PBEsol ΔSCF on r2SCAN+rVV10 geometries gives a C atom (in C12H15Hf; bonded to 3 C and Hf; one of 2 alike) of the adsorbed product of the step O-Hf(MeCp)2(OMe)* → O-HfH(MeCp)2* + H2C=O (earlier: Hf(MeCp)2Me(OMe) binds at O-H and loses Me as CH4) on (101) face of alpha-cristobalite SiO2 carrying 4.9 hydroxyls per square nanometre as single silanols (coverage 0.61 per nm²) (remark: not checked against measurements; the product may have lower forms) a core-level C 1s binding-energy shift (relative to C bonded to 3 C and Hf in gaseous Hf(MeCp)2Me(OMe)) of 0.53 eV.